Computed values

* AuAg2Cl4 [Cmmm]: r2SCAN+rVV10 volume per atom 22.6 Å^3/atom
* Mn4ThY [F-43m]: r²SCAN maximum on-site magnetic moment 3.77 μB, magnetization 0.00 T, magnitude of the spin polarization at the Fermi level 0.0 %, min(E_non-FM) − E_FM -184 meV per magnetic atom
* Hg [P63/mmc]: r²SCAN density 11.87 g/cm^3, energy relative to competing phases -3 meV/atom, crystal binding energy relative to isolated atoms 0.47 eV atom⁻¹, DOS at E_F 0.041 per eV per atom [experiment: Hg (rhombohedral A10, R-3m): density = 14.193 g/cm³ (234 K); Hg (solid, R-3m): cohesive energy = 15.45 kcal/mol, or 0.67 eV per atom (heat of sublimation at 0 K)]
* MgPr2O4 [Cmce], element: Mg: r²SCAN principal component of the electric field gradient at the magnesium nucleus 3.67 10²¹ V/m², field-gradient asymmetry (V_xx − V_yy)/V_zz at the Mg nucleus 0.14, quadrupole coupling of ²⁵Mg 17.66 MHz, frequency of ²⁵Mg's highest NQR line 5.28 MHz